Computed values

(130)-oriented CaIn2Pt surface (Cmcm, no. 63) by r²SCAN -> specific surface energy 0.87 J m-2
(01-12)-oriented CoFe surface (R-3m, no. 166) by r²SCAN -> specific surface energy 2.28 J m-2
(111)-oriented Al2BeN4Si surface (I-42m, no. 121) by r²SCAN (remark: may be polar) -> specific surface energy 3.26 J m-2
(201)-oriented NiPt6Ti surface (P4/mmm, no. 123) by r²SCAN -> specific surface energy 1.91 J m-2